## a-Al2O3 (7.2 OH/nm²), reaction O-H* + SiCl4 → O-SiCl3* + HCl, 1.11 nm² supercell
r²SCAN+rVV10 results
remark: this method missed its lab check on barriers; a lower path may exist; an adduct forms first, over the path's highest saddle; one patch of a glass that a learned potential made; the slab has a lower form
transition-state energy of an earlier step on adsorption (relative to the separated reactants): -0.45 eV